- pristine Cu(111), reaction Co(CO)3(NO) → Co(CO)2(NO)* + CO* at a full inhibitor layer of aniline (bound by aniline → C6H6N* + ½ H2; 5.4 per nm²), less one molecule per cell,, cell footprint 1.48 nm²: r2SCAN+rVV10 (remark: not checked against measurements; the top may be a constrained point on the way into the layer) energy of the transition state with respect to the separated reactants 0.95 eV, barrier height measured from the adsorbed state 1.21 eV, shift of the transition-state energy by the inhibitor, inhibited less uninhibited surface, each at its best site 1.85 eV
- pristine Ru(0001), reaction Hf(NMe2)4 → C8H23HfN4* + H* (by C-H scission; Hf(NMe2)4 = tetrakis(dimethylamido)hafnium) at a full inhibitor layer of butyl(dimethylamino)dimethylsilane (bound by SiMe2(nBu)(NMe2) → SiC8H20N* + ½ H2; 1.9 per nm²), less one molecule per cell,, 1.57 nm² slab cell, gas phase at 10 Pa: transition-state theory on r2SCAN+rVV10 (remark: not checked against measurements; a higher saddle may lie on the way; an unconfirmed saddle; no path to this product was searched; the inhibitors move aside, over an unknown barrier; with estimated vibrations) lg(r_net / s⁻¹) per site, competing pathways excluded, T = 150 °C 4.1, lg(r_net / s⁻¹) per site, competing pathways excluded, T = 250 °C 4.1, lg(r_net / s⁻¹) per site, competing pathways excluded, T = 350 °C 4.0
- fluorine-functionalized amorphous HfO2 at a coverage of 6.7 F/nm², reaction F* + HfCp(NMe2)3 → NMe2* + Hf(C5H5)F(NMe2)2 (HfCp(NMe2)3 = (cyclopentadienyl)tris(dimethylamido)hafnium), cell footprint 1.19 nm²: r2SCAN+rVV10 (remark: one patch of a glass that a learned potential made; the saddle may be that of another motion; the slab has a lower form) Bader charge on the reacting F atom in the transition state -0.78 e, Bader charge on the reacting N atom in the transition state -1.25 e
- Si0.5Ge0.5(100) whose mixed Si-Ge dimers bear OH on Si and H on Ge, on alternating sides of the row, reaction Ge-H* + Ru(tmm)(CO)3 → Ge-Ru(CO)3(tmm·H)* (Ru(tmm)(CO)3 = tricarbonyl(trimethylenemethane)ruthenium) at a full inhibitor layer of (dimethylamino)trimethylsilane (bound by SiMe3(NMe2) + H* → SiC3H9* + C2H7N; 3.3 per nm²), less one molecule per cell,, cell footprint 1.22 nm²: optB88-vdW//r2SCAN+rVV10 (remark: not checked against measurements; from a constrained structure, not a true saddle; one random arrangement of the alloy) energy of the transition state with respect to the separated reactants 0.69 eV, barrier height measured from the adsorbed state 1.44 eV, shift of the transition-state energy by the inhibitor, inhibited less uninhibited surface, each at its best site -0.18 eV
- clean TiN(100), reaction [C6H5S]* + Mo(CO)6 → [C6H5S]Mo(CO)5* + CO at a full inhibitor layer of benzenethiol (bound by PhSH → C6H5S* + ½ H2; 2.8 per nm²), less one molecule per cell,, cell footprint 1.78 nm²: r2SCAN+rVV10 (remark: not checked against measurements) energy of the transition state with respect to the separated reactants 0.32 eV, ΔE_rxn (separated reactants → adsorbed products) -0.03 eV, reaction energy between isolated reactants and isolated products -0.11 eV
- ZnO(0001) (wurtzite, hydroxylated, bridging OH 5.6/nm²), reaction Ru(tmm)(CO)3 → RuC7H6O3* (in which the surface's O-H bond parts; Ru(tmm)(CO)3 = tricarbonyl(trimethylenemethane)ruthenium) at a full inhibitor layer of (dimethylamino)trimethylsilane (bound by SiMe3(NMe2) + H* → SiC3H9* + C2H7N; 2.8 per nm²), less one molecule per cell,, 1.44 nm² slab cell, gas phase at 10 Pa: transition-state theory on HSE06-D3(BJ)//r2SCAN+rVV10 (remark: not checked against measurements; other bonds change too; the polar slab has an unscreened field; with estimated vibrations) log10 of the rate constant of the reverse reaction in s⁻¹ at 250 °C 4.6
- amorphous MoO3 with 4.1 OH per nm² (a model of molybdenum's native oxide), reaction RuCp2 → Ru(C5H5)* + C5H5* (RuCp2 = bis(cyclopentadienyl)ruthenium), 1.46 nm² cell: r2SCAN+rVV10 (remark: this method missed its lab check on barriers; a higher saddle may lie on the way; a lower path may exist; a structure isn't fully relaxed; an electron probably moves on adsorption; one patch of a glass that a learned potential made; the adsorbed molecule is an ion; the path was followed in a higher electronic state; the saddle covers only part of the step) barrier height measured from the adsorbed state 2.84 eV
- (2×1)-O/Mo(110) with 1/2 ML of O at 3-fold sites, MoCl5 adsorbed, 1.12 nm² slab cell, gas phase at 10 Pa: transition-state theory on optB88-vdW//r2SCAN+rVV10 (remark: not checked against measurements; includes a rearrangement of the surface; the adsorbed molecule has a nearly broken bond) log10 of the equilibrium site occupancy (fraction of sites) by the intact molecule at 250 °C, neglecting reactions 0.0
- amorphous Al2O3 with 7.2 F per nm², reaction [C6H7N]* + MoCl5 → [C6H7N]·MoCl5 at a full inhibitor layer of aniline (bound by aniline → aniline*; 0.9 per nm²), 1.11 nm² cell, gas at 10 Pa: transition-state theory on r2SCAN+rVV10 (remark: not checked against measurements; one patch of a glass that a learned potential made; the slab has a lower form; with estimated vibrations) lg(r_net / s⁻¹) per site, competing pathways excluded, T = 250 °C -4.4, lg(r_net / s⁻¹) per site, competing pathways excluded, T = 400 °C -3.7, lg(r_net / s⁻¹) per site, competing pathways excluded, T = 550 °C -3.3
- pristine W(110), MoCl5 adsorbed on a full inhibitor layer of CF3C2H4SH (bound by CF3C2H4SH → C3H4SF3* + ½ H2; 6.1 per nm²), 1.48 nm² slab cell, gas phase at 10 Pa: transition-state theory on optB88-vdW//r2SCAN+rVV10 (remark: not checked against measurements; with estimated vibrations) log10 of the equilibrium site occupancy (fraction of sites) by the intact molecule at 400 °C, neglecting reactions -10.4
- a-Si3N4 with 4.3 NH2/nm² and 4.3 NH/nm², reaction Ir(MeCp)(chd) → Ir(MeCp)* + chd (Ir(MeCp)(chd) = (1,3-cyclohexadiene)(methylcyclopentadienyl)iridium), cell footprint 1.16 nm²: r2SCAN+rVV10 (remark: its edge-sharing tetrahedra may be unusually reactive; one patch of a glass that a learned potential made; the slab has a lower form) Ir-N distance of the bond formed in the reaction, in the product geometry 2.15 Å
- pristine Co(0001), tricarbonyl(trimethylenemethane)ruthenium adsorbed on a full inhibitor layer of butylphosphonic acid (bound by BuPO3H2 → PC4H10O3* + ½ H2; 5.4 per nm²), less one molecule per cell,, cell footprint 1.47 nm²: transition-state theory on r2SCAN+rVV10 (remark: not checked against measurements; with estimated vibrations) log10 of the molecular desorption rate constant in s⁻¹ at 150 °C 12.3
- Cl-terminated α-cristobalite SiO2(101) (4.9 Cl/nm²), bis(ethylbenzene)molybdenum adsorbed, cell footprint 1.63 nm²: transition-state theory on rev-vdW-DF2//r2SCAN+rVV10 (remark: not checked against measurements) log10 of the molecular desorption rate constant in s⁻¹ at 150 °C 12.5
- bare CoSi2(111), ending in a Si-Co-Si trilayer, reaction Ru(tmm)(CO)3 → Ru(tmm)(CO)2* + CO* (with further changes of bonds; Ru(tmm)(CO)3 = tricarbonyl(trimethylenemethane)ruthenium), 1.10 nm² cell, gas at 10 Pa: transition-state theory on rev-vdW-DF2//r2SCAN+rVV10 (remark: this method missed its lab check on sticking probabilities; a higher saddle may lie on the way; a lower path may exist; a lower, reacted state exists; includes a rearrangement of the surface; the adsorbed molecule has a nearly broken bond) Arrhenius activation energy referenced to the adsorbed state at 250 °C 1.04 eV, log10 of the rate constant from the adsorbed state in s⁻¹ at 250 °C 3.5, log10(r_fwd / s⁻¹) per site at 250 °C, reverse reaction neglected 3.4
- amorphous WO3 with 4.1 OH per nm² (a model of tungsten's native oxide), reaction C2H5O* + H2O → EtOH + OH* at a full inhibitor layer of ethanol (bound by EtOH + OH* → C2H5O* + H2O; 3.4 per nm²), 1.46 nm² cell: HSE06-D3(BJ)//r2SCAN+rVV10 (remark: r2SCAN+rVV10 missed its lab check on layers' densities and losses; a lower path may exist; one patch of a glass that a learned potential made) barrier height measured from the adsorbed state 1.76 eV, energy of the transition state with respect to the separated reactants 1.27 eV
- hydrogen-terminated silicon (110) surface with one H atom on each topmost Si, reaction Ru(dmbd)(CO)3 → Ru(dmbd)(CO)2* + CO (Ru(dmbd)(CO)3 = tricarbonyl(2,3-dimethylbutadiene)ruthenium), cell footprint 1.25 nm²: ωB97M-V//r2SCAN+rVV10 (remark: r2SCAN+rVV10 missed its lab check on barriers) barrier height measured from the adsorbed state 1.51 eV, energy of the transition state with respect to the separated reactants 0.96 eV